DFT results

Within v2-sregTM, ZnPbPAs in No. 160 is found to have a density of states within about 0.2 eV of the Fermi level of 0.070 states/eV per atom. Within optB88-vdW, Mg2Mn2Ti in No. 139 (remark: doubtful) is found to have a density of states within about 0.2 eV of the Fermi level of 0.864 states/eV per atom, a spin polarisation near the Fermi level of -36.48 % and a largest spin moment on one atom of 2.844 μB. Within optB86b-vdW, Ta3Ni2 in I4/mmm is found to have a density of states within about 0.2 eV of the Fermi level of 0.768 states/eV per atom. Within HSE06, YCuP in No. 189 is found to have a density of states within about 0.2 eV of the Fermi level of 0.720 states/eV per atom. ScZr4Mg in No. 65 was studied in WC, where its density of states within about 0.2 eV of the Fermi level equals 1.340 states/eV per atom. Sr2Ru4Si2AsP in No. 38 (-3% uniaxial deformation along [010]) was studied in mBEEF, where its density of states within about 0.2 eV of the Fermi level equals 0.450 states/eV per atom and its uniaxial stress, positive in tension equals -7.556 GPa. V2Sn in No. 139 (+2% (100) biaxial strain) was studied in PBEsol, where its density of states within about 0.2 eV of the Fermi level equals 0.646 states/eV per atom, its mean Fermi velocity equals 3.364 10⁵ m/s, its energy relative to the unstrained cell equals 9.281 meV/atom and its mean in-plane stress, positive in tension equals 4.818 GPa. Within N12-SX, Nb2CrCu in No. 225 is found to have a density of states within about 0.2 eV of the Fermi level of 0.582 states/eV per atom. Within TM, GaZn2Ge in No. 160 is found to have a density of states within about 0.2 eV of the Fermi level of 0.374 states/eV per atom and a mean Fermi velocity of 11.10 10⁵ m/s. SrNiCu2 in R3m was studied in LDA (VWN), where its density of states within about 0.2 eV of the Fermi level equals 0.469 states/eV per atom and its mean Fermi velocity equals 5.285 10⁵ m/s. Sc2PBi in No. 194 (pressurized to 1 GPa) was studied in HSE06, where its density of states within about 0.2 eV of the Fermi level equals 0.273 states/eV per atom. Y2O in No. 186 was studied in HSE06, where its density of states within about 0.2 eV of the Fermi level equals 0.682 states/eV per atom. Within HSE06, ZrNiCuSi2 in I-4m2 (+2.4% uniaxial strain along [100]) is found to have a density of states within about 0.2 eV of the Fermi level of 0.200 states/eV per atom, an energy relative to the unstrained cell of 4.920 meV/atom and a uniaxial stress, positive in tension of 4.904 GPa. Within PBEsol+SOC, CoAu in No. 129 is found to have a density of states within about 0.2 eV of the Fermi level of 0.829 states/eV per atom, a largest spin moment on one atom of 1.661 μB and a largest orbital moment on one atom, in size of 0.058 μB. Within HISS, AgCu5 in No. 65 is found to have a density of states within about 0.2 eV of the Fermi level of 0.216 states/eV per atom. Within PBEsol, BaPdInZn2 in No. 107 (with the lattice vectors of BaPdInSn2) is found to have a density of states within about 0.2 eV of the Fermi level of 0.717 states/eV per atom, a Drude plasma energy (mean over directions) of 3.931 eV, a Drude plasma energy (in the basal plane) of 4.202 eV, a Drude plasma energy (along c) of 3.324 eV, a resistivity times mean free path, ρλ (mean over directions) of 16.94 10⁻¹⁶ Ω m² and a resistivity times mean free path, ρλ (in the basal plane) of 14.28 10⁻¹⁶ Ω m². Within PBEsol, eta-AuSn4 in Ccce (-0.8% uniaxial strain along [100]) is found to have a density of states within about 0.2 eV of the Fermi level of 0.435 states/eV per atom, an energy relative to the unstrained cell of 0.284 meV/atom and a uniaxial stress, positive in tension of -0.496 GPa. L21 MnCu2Sb was studied in LDA (VWN), where its density of states within about 0.2 eV of the Fermi level equals 0.504 states/eV per atom, its mean Fermi velocity equals 4.287 10⁵ m/s, its spin polarisation near the Fermi level equals -38.29 % and its largest spin moment on one atom equals 3.559 μB. Within r²SCAN, Ba2CaAl in No. 99 (with the lattice vectors of Sr2CaAl) is found to have a density of states within about 0.2 eV of the Fermi level of 1.171 states/eV per atom, a mean Fermi velocity of 2.809 10⁵ m/s, a Drude plasma energy (mean over directions) of 2.918 eV, a Drude plasma energy (in the basal plane) of 3.314 eV, a Drude plasma energy (along c) of 1.893 eV and a resistivity times mean free path, ρλ (mean over directions) of 21.76 10⁻¹⁶ Ω m². TiRhAu in No. 15 (with the lattice vectors of TiRhCu) was studied in r²SCAN, where its density of states within about 0.2 eV of the Fermi level equals 0.394 states/eV per atom. HfInTe2 in R-3m (on the lattice of HfInSe2) was studied in r²SCAN, where its density of states within about 0.2 eV of the Fermi level equals 0.432 states/eV per atom, its mean Fermi velocity equals 7.058 10⁵ m/s, its Drude plasma energy (mean over directions) equals 4.721 eV, its Drude plasma energy (in the basal plane) equals 5.042 eV, its Drude plasma energy (along c) equals 4.001 eV and its resistivity times mean free path, ρλ (mean over directions) equals 16.68 10⁻¹⁶ Ω m². Within r2SCAN-L, SrYPtGa in No. 38 is found to have a density of states within about 0.2 eV of the Fermi level of 0.751 states/eV per atom and a mean Fermi velocity of 3.125 10⁵ m/s. Within rev-vdW-DF2, Ge3SSe5 in P3m1 is found to have a density of states within about 0.2 eV of the Fermi level of 0.325 states/eV per atom. MgPrZn in P-62m was studied in PBEsol, where its density of states within about 0.2 eV of the Fermi level equals 3.203 states/eV per atom, its spin polarisation near the Fermi level equals 69.62 % and its largest spin moment on one atom equals 2.184 μB. Within optB88-vdW, LaAuZnGa2 in I-4m2 (on the lattice of LaCuZnGa2) is found to have a density of states within about 0.2 eV of the Fermi level of 0.359 states/eV per atom. Within WC, MgSc3Ru2 in No. 123 (remark: doubtful) is found to have a density of states within about 0.2 eV of the Fermi level of 0.657 states/eV per atom. Ti4Si2CN in No. 164 was studied in LDA, where its density of states within about 0.2 eV of the Fermi level equals 0.413 states/eV per atom. Within HSE06, In4BAs4Sb in No. 160 (pressurized to 3 GPa) (remark: doubtful) is found to have a density of states within about 0.2 eV of the Fermi level of 0.064 states/eV per atom. YTi2Rh3 in P4/mmm (on the lattice of YHf2Rh3) was studied in HSE06 (remark: doubtful), where its density of states within about 0.2 eV of the Fermi level equals 0.328 states/eV per atom. Within PBEsol, MgYCu2 in No. 225 (with the lattice vectors of MgYAu2) is found to have a density of states within about 0.2 eV of the Fermi level of 0.864 states/eV per atom, a mean Fermi velocity of 4.383 10⁵ m/s, a Drude plasma energy (mean over directions) of 5.300 eV and a resistivity times mean free path, ρλ (mean over directions) of 9.716 10⁻¹⁶ Ω m². Sr5Mg in No. 123 was studied in WC, where its density of states within about 0.2 eV of the Fermi level equals 1.337 states/eV per atom. Within r²SCAN, Nb6VAl in No. 200 is found to have a density of states within about 0.2 eV of the Fermi level of 0.999 states/eV per atom.